Nb2N (P-31m), Ca migration by the vacancy mechanism, on Nb's site, paired with a vacancy of Nb; r2SCAN (remark: not checked against measurements; activation energies built on it missed their lab check); in-plane migration barrier, (001) plane 3.55 eV; upper bound on the migration barrier for three-dimensional diffusion 3.84 eV; highest saddle-point energy for solute jumps, relative to the most stable solute–vacancy pair 1.81 eV
diffusion of the pair of substitutional Co and a vacancy on Si sites in bulk C54 TiSi2; r2SCAN (remark: not checked against measurements); E$_{m}$ 0.81 eV
RuSi (ruthenium monosilicide) (Pm$\bar{3}$m), Mn$_\text{i}$ diffusion; r2SCAN (remark: not checked against measurements); barrier to long-range 3D migration 0.44 eV; formation energy of the highest transition state for Mn migration, referenced to bulk Mn 6.80 eV; ΔE (true interstitial − most stable form, on a host atom's site) 0.03 eV; migration barrier for purely interstitial diffusion, without occupying a host lattice site 0.41 eV
diffusion of the interstitial F in bulk CsCl-type NiAl; RPBE (remark: not checked against measurements); E$_{m}$ 0.30 eV